Computed values

We ran DFT (PBEsol) on BaPbTi2O6 in P4/mmm (ε_biax = -1.5% in the (001) plane) and found that its calculated E_g is 1.8 eV.
We ran DFT (LDA) on GeSb2Te4 in I-4m2 and found that its calculated E_g is 0.0 eV.